{"formula": "monoclinic ZrO2", "sg": "P21/c", "case": "Cl on O's site next to interstitial O, charge +1, on the O site with 3 Zr at 2.05 to 2.16 Å, atom: Zr with 6 O at 2.03 to 2.32 Å and 1 Cl at 2.45 Å, 2.5 Å from the defect", "xc": "HSE06 ΔSCF on r2SCAN geometries", "remark": "such values missed their lab check, which had only other elements", "core-level Zr 3d binding-energy shift (relative to the perfect crystal) [eV]": 0.25}